r2SCAN+rVV10 predicts that Pt(111) on TaN-ended TaN(10−11) (tungsten carbide structure) has an interface spacing of 2.17 angstrom. r2SCAN+rVV10 predicts that Ce(111) on LiF(001) has an interface spacing of 2.91 angstrom. r2SCAN+rVV10 predicts that Au(111) on CaF2(110) (fluorite structure) has an interface spacing of 2.86 angstrom. r2SCAN+rVV10 gives Ba(110) on LaScO₃(100) an interface spacing of 2.46 angstrom. r2SCAN+rVV10 gives Ru(0001) on ZnWO₄(010) an interface spacing of 1.93 angstrom. r2SCAN+rVV10 predicts that Ba(110) on tungsten carbide-structured TaN(101̄0) has an interface spacing of 2.44 angstrom. r2SCAN+rVV10 predicts that Co(0001) on HfSiO4(101) (zircon structure) has an interface spacing of 2.18 angstrom. r2SCAN+rVV10 predicts that Pd(001) on CaO(001) has an interface spacing of 2.48 angstrom. r2SCAN+rVV10 predicts that Pt(111) on Ta-ended Ta2N(10−11) (ε-Fe2N structure) has an interface spacing of 1.63 angstrom. r2SCAN+rVV10 predicts that Ir(001) on Hf-ended SrHfO₃(101) has an interface spacing of 2.09 angstrom. r2SCAN+rVV10 gives Al(111) on β-gallia-structured Ga₂O₃(010) an interface spacing of 1.93 angstrom. r2SCAN+rVV10 gives Ru(0001) on ZnTiO₃(101̄4) an interface spacing of 1.60 angstrom. r2SCAN+rVV10 gives Pd(001) on Si-ended W₅Si₃(110) an interface spacing of 1.29 angstrom. r2SCAN+rVV10 predicts that Ir(001) on polar orthorhombic hafnia-structured ZrO₂(100) has an interface spacing of 1.51 angstrom. r2SCAN+rVV10 gives Be(0001) on La₂O₃(0001) an interface spacing of 2.22 angstrom. r2SCAN+rVV10 predicts that Co(0001) on TaN-ended Ta₂N(112̄1) has an interface spacing of 2.02 angstrom.